First-principles data

At the LAK on r²SCAN geometries level, an In atom (bonded to 5 O; 2.53 Å from the defect) at interstitial H (charge +1; as a hydroxyl; nearest metals Zn at 2.3 Å, In at 2.5 Å, Zn at 2.8 Å, In at 2.9 Å and Zn at 3.1 Å) in a-InGaZnO₄ model prepared by cooling at 270 K/ps (remark: such values missed their lab check, which had only other elements; a learned potential made the glass) shows a quadrupole coupling C_Q of ¹¹⁵In of 156 MHz.